Calculated properties

With r2SCAN-D4//ωB97X-D3(BJ), we obtain for the dissociative attachment process e + SeF5 → F⁻ + SeF4 in the gas phase (remark: not checked against measurements) a thermochemical threshold Eth(0 K) of -1.75 eV.

With B2GP-PLYP-D3(BJ)//ωB97X-D3(BJ), we obtain for the gas-phase dissociative ionization e⁻ + Zr(OMe)4(CO) → Zr(OMe)4⁺ + CO + 2 e⁻ (remark: not checked against measurements) a thermochemical threshold Eth(0 K) of 9.14 eV.

With PBE0-D3(BJ)//ωB97X-D3(BJ), we obtain for the gas-phase dissociative electron attachment e⁻ + Hf(NMe2)3(OiPr) → Hf(NMe2)2(OiPr)⁻ + NMe2 (remark: not checked against measurements) a thermochemical threshold Eth(0 K) of 3.80 eV.

With B2GP-PLYP-D3(BJ)//ωB97X-D3(BJ), we obtain for the ionizing electron–Zn(OH)2 collision in the gas phase that yields the Zn(OH) cation, a neutral OH fragment and 2 free electrons (remark: not checked against measurements) a thermochemical threshold Eth(0 K) of 12.84 eV.